DFT results

formula & case & functional & remark & harmonic wavenumber (intensity-weighted mean) [cm-1] \\
\hline
α-cristobalite SiO2(101) with 4.9 single silanols per nm² & band of the rock of CH3 bonded to Si (the highest in wavenumber of 3 such; 3 modes per cell) at the reacting site before the step O-SiMe3* + Si2Cl6 → O-Si(SiCl3)Cl2* + SiMe3Cl (earlier: SiMe3(NMe2) binds at O-H and loses NMe2 as HNMe2; SiCl3 = trichlorosilyl), 1.6 nm² cell & PBEsol & such values missed their lab check in r2SCAN+rVV10 & 830 \\